First-principles data

With r²SCAN+rVV10, we obtain for the band of the skeletal bend at C bonded to two C and three Ru (mixed with the Ru-C stretch of CH bonded to two C and Ru; bend of CH bonded to two C and Ru; one mode per cell) at the reacting site after the step C5H5* → C5H4* + H* (earlier: Cp is adsorbed alone) on clean Ru(0001) surface (A_cell = 1.0 nm²) (remark: such values missed their lab check in r2SCAN+rVV10; the product may have lower forms) a harmonic wavenumber of 645 cm-1 and a harmonic wavenumber with D in place of H of 515 cm-1.
Calculations on a pair made of a B-for-Mg substitution and a B-for-Mg substitution (B_{Mg}–B_{Mg}) in magnesium oxide (charge -1, C2v symmetry, local vibrational mode: the highest of 5, shared by the defect's B and B) with PBEsol at r²SCAN's lattice (remark: its lab check passed, but had no case like this) yield a harmonic wavenumber of 1399 cm-1.
With r2SCAN, we obtain for a pair made of an Al-for-Si substitution and the O interstitial (Al_{Si}–O_{i}) in 4H-silicon carbide (4H polytype, charge +1, Cs symmetry, local vibrational mode: the 2nd highest of 4, mostly of atoms other than the defect's O and Al) (remark: may lie within the host's longitudinal optical band) a harmonic wavenumber of 986 cm-1.
Calculations on the band of the bend of SiH bonded to Ge and two Si (2 modes per cell) at the reacting site after the step GeH4(g) → GeH3* + H* (at two bonded surface atoms (bare Ge and bare Ge)) on Si(110) surface with all other sites capped by H (A_cell = 1.3 nm²) with PBEsol (remark: the product may have lower forms) yield a harmonic wavenumber (intensity-weighted mean) of 590 cm-1.